Computed values

According to DFT (r2SCAN), ZrWV4 in F-43m has a frequency of the lowest Γ-point optical mode (negative values denote imaginary frequencies) of 148.9 cm-1.

According to hybrid DFT (HSE06), CoSi in Pnma (-2.4% biaxial strain in the (001) plane) has a frequency of the lowest Γ-point optical mode (negative values denote imaginary frequencies) of 136.9 cm-1.